DFT results

Formula, Space group, Method, Remark, Elastic stiffness constant C44 [GPa], VRH Poisson's ratio, Isotropic aggregate VP [km/s], "Speed of sound (shear waves, polycrystal) [km/s]", Debye temperature from elastic constants [K]
ScRuCo2C, "P4/mmm, #123", HSE06, doubtful, 81.74, 0.281, 6.238, 3.446, 497.6